Simulation summary

TaHCp2 adsorbed on Si-terminated TaSi2(10-12) by RPBE//rev-vdW-DF2 (remark: the same calculation in rev-vdW-DF2 missed its lab check) => formation energy with Ta(s), CH4(g) and H2(g) as reference states 12.08 eV
RhCl2 on the (111) surface of rhodium precovered with 15.9 silicon atoms per nm², 1.01 nm² cell by rev-vdW-DF2 (remark: this method missed its lab check on clean surfaces; a bond is so stretched that an adsorbate may be little more than its pieces) => formation energy with Rh(s), HCl(g) and H2(g) as reference states -1.91 eV, adsorption energy relative to that on the clean surface (positive = destabilized) -0.64 eV
CH2CHC adsorbate on PtSi(011) with Si termination, indexed with axes b < a < c by RPBE//rev-vdW-DF2 (remark: the same calculation in rev-vdW-DF2 missed its lab check) => formation energy with CH4(g) and H2(g) as reference states 4.50 eV
N on O's site in amorphous InGaZnO4 of low density (5.53 g/cm³), at an O site originally bonded to Zn at 1.84 Å, Zn at 1.87 Å, In at 2.11 Å, Fermi level at the conduction band minimum, against ½N2 and ½O2 by HSE (remark: a learned potential made the glass; not checked against measurements, and a related check on crystals missed; one site in one model; may include the glass's own relaxation) => formation energy in charge state +1 5.10 eV, formation energy in charge state -1 3.71 eV